Calculated properties

r²SCAN gives interstitial O₂ in a-InGaZnO with In:Ga:Zn = 3:1:1 (charge -2, as a peroxide ion, with O bonded to Ga at 1.92 Å, In at 2.54 Å, and O bonded to In at 2.15 Å, In at 2.30 Å) (remark: a learned potential made the glass) a r(O–O) of 1.480 angstrom, a highest local vibrational mode frequency of the defect (harmonic, frozen host) of 854 cm⁻¹ and an average partial charge of that oxygen from Bader analysis of -0.71 e.

PBEsol ΔSCF on r²SCAN+rVV10 geometries predicts that a C atom (in a molecule with no bond to the surface; bonded to 3 H and C; one of 6 alike) of intact adsorbed SiH2(NHtBu)2 on a-SiO₂ with OH coverage of 4.1 nm⁻² (at a coverage of 0.69/nm²) (remark: its lab check passed, but had no case like this; one small patch, and a learned potential made the glass; the surface is metastable, as it has a lower form) has a binding energy Eb of the carbon 1s level with respect to the vacuum level of the surface without adsorbates (calibrated to one measured line) of 289.88 eV.